Calculated properties

r²SCAN run on In-on-Hf substitutional defect near the amorphous HfO₂/amorphous In₂O₃ heterointerface, layer: amorphous HfO₂, distance from interface 1: 0.4 Å, bonded atoms: 6 O (remark: one site in one model; shallow levels aren't counted) finished: q(EF = E_VBM), a-In₂O₃ = 1 e, q at EF = E_CBM of amorphous In₂O₃ = -1 e